DFT results

1. YScCu2 (#123): DFT (r2SCAN) interband ε2 (0.5 eV) 56, interband ε2 (0.75 eV) 53, interband ε2 (1 eV) 25, interband ε2 (1.25 eV) 11, interband ε2 (1.5 eV) 7.3, interband ε2 (2 eV) 7.1
2. Cs2Au2Tl (C2/c): DFT (r2SCAN) interband ε2 (3 eV) 4.3, interband ε2 (5 eV) 4.0
3. Hf4AuZn (#123): DFT (r2SCAN) interband ε2 (0.5 eV) 47, interband ε2 (0.75 eV) 32, interband ε2 (1 eV) 31, interband ε2 (1.25 eV) 23, interband ε2 (1.5 eV) 21, interband ε2 (2 eV) 23
4. ScIrGa2 (Cmcm): DFT (r2SCAN) interband ε2 (0.5 eV) 44, interband ε2 (0.75 eV) 35, interband ε2 (1 eV) 29, interband ε2 (1.25 eV) 25, interband ε2 (1.5 eV) 17, interband ε2 (2 eV) 16
5. MgRhAg2 (P4/mmm): DFT (r2SCAN) interband ε2 (0.5 eV) 25, interband ε2 (0.75 eV) 17, interband ε2 (1 eV) 19, interband ε2 (1.25 eV) 19, interband ε2 (1.5 eV) 22, interband ε2 (2 eV) 18
6. Y2MgAl2 (#127): DFT (r2SCAN) interband ε2 (3 eV) 8.1, interband ε2 (5 eV) 7.0
7. ZrIrPtCu (#47): DFT (r2SCAN) interband ε2 (0.5 eV) 11, interband ε2 (0.75 eV) 16, interband ε2 (1 eV) 17, interband ε2 (1.25 eV) 19, interband ε2 (1.5 eV) 31, interband ε2 (2 eV) 41
8. Sc5NbN6 (#12): DFT (r2SCAN) interband ε2 (3 eV) 3.4, interband ε2 (5 eV) 6.3